Computed values

Bi2SOTe (No. 119) by PBEsol+D3(BJ) (remark: doubtful: it includes the strain energy of another functional's geometry) => energy of mixing from Bi2O2Te and Bi2S2Te in the I4/mmm structure 198.1 meV/atom